First-principles data

Formula	Case	Method	Remark	Result
a free-standing (001) film of 6 cation layers cut from polar orthorhombic (Pca21) ZrO2	polar axis c, 1×2 cell, with 2 × (OH⁻ added on the positive face and H⁺ added on the negative face), doped with 1 Si for Zr per 53 Å² cell, dopants in the middle layers	LDA on r2SCAN+rVV10 geometries	not checked against measurements	solution energy with α-cristobalite consumed and monoclinic ZrO2 released 1.130 eV per Si
a free-standing (100) film of 6 cation layers cut from polar orthorhombic (Pca21) HfO2	polar axis c, 1×2 cell, bare, doped with 1 Si for Hf per 51 Å² cell, dopants in the second cation layer	LDA on r2SCAN+rVV10 geometries	not checked against measurements; the doped film is only metastable	solution energy with α-cristobalite consumed and monoclinic HfO2 released 0.289 eV per Si; change in vacuum-level offset upon doping (face nearer the dopants minus far face) -0.20 eV